GaN, V_N-As_N complex, μ_tot(q = 0) = 1 μB, μ_tot(q = -1) = 0 μB by DD-r2SCAN -> total mass-weighted distortion ΔQ (0/-1) 2.67 amu^½ Å, maximum ionic displacement between the 0 and -1 charge states 0.17 angstrom
interstitial H near the Al₂O₃/In₀.₅Ga₀.₅As(110) interface, 0.1 Å into the In0.5Ga0.5As from interface 2, the lower (110) face of In0.5Ga0.5As against Al2O3, bonded to 1 As at charge +1, bonded to 1 Ga at charge -1 by HSE06 (remark: one site in one model; one charge is only metastable; its depth differs with its charge; this method missed its lab check; includes rebonding) -> mass-weighted distortion ΔQ (+1/0) 10.2 amu^½ Å
Si, Niᵢ-N_Si complex, M_tot = 0 μ_B at q = +1, M_tot = 1 μ_B at q = 0, metastable state at q = 0 by r2SCAN -> total mass-weighted distortion ΔQ (+1/0) 2.17 amu^½ Å, maximum ionic displacement between the +1 and 0 charge states 0.20 angstrom
interstitial-type In defect near the boundary of non-crystalline HfO₂ on non-crystalline InGaZn₄O₇, 6.0 Å into the amorphous HfO2 from interface 1, bonded to 6 O at charge +3, bonded to 1 Hf + 3 O at charge +1 by HSE06 (remark: one site in one model; one charge is only metastable; this method missed its lab check; includes rebonding) -> mass-weighted distortion ΔQ (+3/+1) 10.9 amu^½ Å
A-type La₂O₃, Bi_La, μ_tot(q = +2) = 0 μB, μ_tot(q = +1) = 1 μB by HISS (remark: one charge is never the lowest (negative U)) -> total mass-weighted distortion ΔQ (+2/+1) 12.71 amu^½ Å, maximum ionic displacement between the +2 and +1 charge states 1.15 angstrom
beta-SiC, Au_Si, μ_tot(q = 0) = 3 μB, μ_tot(q = -1) = 2 μB by r2SCAN (remark: the spin is unsure) -> total mass-weighted distortion ΔQ (0/-1) 0.97 amu^½ Å, maximum ionic displacement between the 0 and -1 charge states 0.05 angstrom
substitutional C at the Si site near the interface between SiO₂ and the polar faces of 4H-SiC, 4H-SiC(000-1)/a-SiO₂, C face, interface 2, 1.3 Å into a-SiO₂, site coordinated by 4 O by HSE06 (remark: one site in one model; includes a wider rearrangement of the stack; involves a charge that breaks a bond of the interface's own; this method missed its lab check; includes rebonding) -> mass-weighted distortion ΔQ (0/-2) 14.6 amu^½ Å
AlN, V_Al-Mg_Al complex, M_tot = 1 μ_B at q = +1, M_tot = 2 μ_B at q = 0, metastable state at q = 0 by HISS (remark: one charge is never the lowest (negative U); the same atoms are lower as another defect; the spin is unsure; may be a broken-symmetry spin state) -> total mass-weighted distortion ΔQ (+1/0) 1.48 amu^½ Å, maximum ionic displacement between the +1 and 0 charge states 0.20 angstrom
N vacancy close to the GaN(0001)/Al₂SiO₅ interface, 4.1 Å deep in GaN from interface 1, the Ga-polar (0001) face of GaN in contact with Al₂SiO₅, 4-fold Ga coordinated by HSE06 (remark: one site in one model; this method missed its lab check) -> mass-weighted distortion ΔQ (+3/+1) 7.7 amu^½ Å
interstitial-type O defect near the boundary of non-crystalline ZrO₂ on non-crystalline Al₂O₃, charge-dependent bonding (+2: 2 Al + 1 O, -2: 3 Al), 2.6 Å within a-Al₂O₃ from interface 2 by HSE06 (remark: one site in one model; the defect moves or rebonds away from this site; not converged with the cell's size; its depth differs with its charge; this method missed its lab check; includes rebonding) -> mass-weighted distortion ΔQ (0/-2) 14.7 amu^½ Å
rhombohedral LaAlO₃, V_Al, μ_tot(q = -2) = 1 μB, μ_tot(q = -3) = 0 μB by DD-r2SCAN (remark: one charge is never the lowest (negative U)) -> total mass-weighted distortion ΔQ (-2/-3) 3.50 amu^½ Å, maximum ionic displacement between the -2 and -3 charge states 0.21 angstrom
baddeleyite-type HfO₂, Ti_Hf-F_O complex, O site with Hf coordination number 3 and average bond distance 2.08 Å, supercell moment 0 μB for charge +1, 1 μB for charge 0, metastable atomic arrangement for charge 0 by HSE06 -> total mass-weighted distortion ΔQ (+1/0) 1.79 amu^½ Å, maximum ionic displacement between the +1 and 0 charge states 0.13 angstrom
GaAs, Hᵢ-As_Ga complex, M_tot = 0 μ_B at q = +1, M_tot = 1 μ_B at q = 0, metastable state at q = +1 by DD-r2SCAN (remark: one charge is never the lowest (negative U)) -> total mass-weighted distortion ΔQ (+1/0) 1.49 amu^½ Å, maximum ionic displacement between the +1 and 0 charge states 0.06 angstrom
an O vacancy near the interface of amorphous Al2O3 on ZnO(11-20), 4.2 Å into the amorphous Al2O3 from interface 2, at a site bonded to 3 Al by HSE06 (remark: one site in one model; one charge is only metastable; not converged with the cell's size; a lower structure may be missing; this method missed its lab check; includes rebonding) -> mass-weighted distortion ΔQ (+2/0) 18.7 amu^½ Å
antiferrodistortive SrTiO₃, Re_Ti, μ_tot(q = +1) = 2 μB, μ_tot(q = 0) = 3 μB by HISS (remark: depends on the cell's size; may include a distortion of the host itself) -> total mass-weighted distortion ΔQ (+1/0) 1.57 amu^½ Å, maximum ionic displacement between the +1 and 0 charge states 0.09 angstrom
alpha-quartz SiO₂ [P3₂21], Zr_Si-S_O complex, μ_tot(q = +1) = 1 μB, μ_tot(q = 0) = 0 μB by HSE06 (remark: it has rearranged away from the named sites) -> total mass-weighted distortion ΔQ (+1/0) 9.16 amu^½ Å, maximum ionic displacement between the +1 and 0 charge states 0.79 angstrom
HfSiO4 [I41/amd], Mn on Hf's site, net spin 3 μB at charge 0 and 4 μB at charge -1 by r2SCAN -> total mass-weighted distortion ΔQ (0/-1) 2.52 amu^½ Å, maximum ionic displacement between the 0 and -1 charge states 0.24 angstrom
ordered Hf₀.₅Zr₀.₅O₂ [Pc], Oᵢ, μ_tot(q = +1) = 1 μB, μ_tot(q = 0) = 0 μB by HSE06 (remark: one charge is never the lowest (negative U)) -> total mass-weighted distortion ΔQ (+1/0) 2.70 amu^½ Å, maximum ionic displacement between the +1 and 0 charge states 0.21 angstrom
diamond (C), Zn_C, μ_tot(q = +1) = 3 μB, μ_tot(q = 0) = 2 μB by HISS (remark: the spin is unsure) -> total mass-weighted distortion ΔQ (+1/0) 0.60 amu^½ Å, maximum ionic displacement between the +1 and 0 charge states 0.05 angstrom
zinc-blende BN, N_B, M_tot = 1 μ_B at q = -1, M_tot = 0 μ_B at q = -2, metastable state at q = -1 by r2SCAN -> total mass-weighted distortion ΔQ (-1/-2) 0.94 amu^½ Å, maximum ionic displacement between the -1 and -2 charge states 0.16 angstrom
interstitial-type O defect near the boundary of non-crystalline Al₂O₃ on non-crystalline InGaZn₄O₇, amorphous Al₂O₃ layer, 0.1 Å away from interface 1, bonded to 2 oxygen when the charge is +2, and to 2 aluminum and 3 zinc when it is -2 by HSE06 (remark: one site in one model; the glass itself may hold the carrier; not converged with the cell's size; this method missed its lab check; includes rebonding) -> mass-weighted distortion ΔQ (+2/0) 23.3 amu^½ Å
O vacancy near the interface of amorphous SiO₂ on monolayer MoS₂, at a depth of 5.1 Å in amorphous SiO₂ from interface 1, 2-fold coordinated by Si by HSE06+D3(BJ) (remark: one site in one model; not converged with the cell's size; this method missed its lab check; includes rebonding) -> mass-weighted distortion ΔQ (+2/0) 13.2 amu^½ Å
cubic BAs, Hᵢ, M_tot = 1 μ_B at q = 0, M_tot = 0 μ_B at q = -1, metastable state at q = 0 by DD-r2SCAN -> total mass-weighted distortion ΔQ (0/-1) 1.90 amu^½ Å, maximum ionic displacement between the 0 and -1 charge states 0.43 angstrom
As vacancy in the interfacial region of pseudomorphic In₀.₅Ga₀.₅As on InP(001), 6.6 Å from interface 1 on the In₀.₅Ga₀.₅As side, at a site with 2 Ga and 2 In nearest neighbours by HSE06 (remark: one site in one model; one charge is only metastable; not converged with the cell's size; this method missed its lab check; includes rebonding) -> mass-weighted distortion ΔQ (+1/-1) 12.2 amu^½ Å
Zn on Hf's site near the interface of amorphous HfO2 on amorphous In3GaZn2O8, 1.7 Å into the amorphous HfO2 from interface 2, at a site bonded to 6 O by HSE06 (remark: one site in one model; involves a charge at which the stack's own anions bond to each other; not converged with the cell's size; this method missed its lab check; includes rebonding) -> mass-weighted distortion ΔQ (0/-2) 22.0 amu^½ Å
anatase (TiO₂), V_Ti, M_tot = 1 μ_B at q = -1, M_tot = 0 μ_B at q = -2, metastable state at q = -1 by HISS (remark: one charge is never the lowest (negative U)) -> total mass-weighted distortion ΔQ (-1/-2) 4.13 amu^½ Å, maximum ionic displacement between the -1 and -2 charge states 0.57 angstrom
MgO, Re_Mg, μ_tot(q = +3) = 2 μB, μ_tot(q = +2) = 3 μB by DD-r2SCAN -> total mass-weighted distortion ΔQ (+3/+2) 1.07 amu^½ Å, maximum ionic displacement between the +3 and +2 charge states 0.09 angstrom
cubic Y2O3 [Ia-3], Sc on Y's site, on the Y site with 6 O neighbours at a mean 2.28 Å, net spin 1 μB at charge +1 and 0 μB at charge 0 by DD-r2SCAN -> total mass-weighted distortion ΔQ (+1/0) 2.82 amu^½ Å, maximum ionic displacement between the +1 and 0 charge states 0.20 angstrom
silicon on the gallium site near the interface of SiO₂ on polar-face GaN, 3.3-Å depth in GaN relative to interface 1, (0001) (Ga-polar) GaN face adjoining SiO₂, bonded to 4 N atoms by HSE06 (remark: one site in one model; one charge is only metastable; this method missed its lab check; includes rebonding) -> mass-weighted distortion ΔQ (0/-1) 3.3 amu^½ Å
V_O near the interface of SiO₂ on Si₀.₅Ge₀.₅(001), Si₀.₅Ge₀.₅ lattice-matched in plane to Si, at a depth of 0.4 Å in amorphous SiO₂ from interface 1, 2-fold coordinated by Si by HSE06 (remark: one site in one model; one charge is only metastable; this method missed its lab check; includes rebonding) -> mass-weighted distortion ΔQ (+2/0) 12.4 amu^½ Å
wurtzite ZnO [P63mc], In on Zn's site next to interstitial H, net spin 1 μB at charge +1 and 0 μB at charge 0, in a metastable form at charge +1 by HISS (remark: one charge is never the lowest (negative U); the pair isn't bound at some charges) -> total mass-weighted distortion ΔQ (+1/0) 2.79 amu^½ Å, maximum ionic displacement between the +1 and 0 charge states 0.32 angstrom
rutile GeO2 [P42/mnm], Co on Ge's site, net spin 1 μB at charge 0 and 0 μB at charge -1 by DD-r2SCAN (remark: a lower electronic state was found) -> total mass-weighted distortion ΔQ (0/-1) 0.88 amu^½ Å, maximum ionic displacement between the 0 and -1 charge states 0.05 angstrom